compound; symmetry; case; theory; magnetization M [μ_B/atom]
(010)-oriented Rb2P2MnS6 surface; P21/c; 18.3 Å thick layer; DFT (LDA); 0.5
ErAu4; I4/m; -; DFT-PBEsol; 0.5